We ran phonons alone in r2SCAN, at 300 K on RuScGe (space group P-62m) and found that its mean free path of electrons at 300 K in r2SCAN, with any correction for spin-orbit coupling is 3.8 nm and its phonon-limited resistivity at 300 K is 81.32 μΩ cm.

We ran phonons alone in r2SCAN, at 300 K on MoV6 (space group R-3) and found that its mean free path of electrons at 300 K in r2SCAN, with any correction for spin-orbit coupling is 2.2 nm and its phonon-limited resistivity at 300 K in r2SCAN, with any correction for spin-orbit coupling is 31.97 μΩ cm.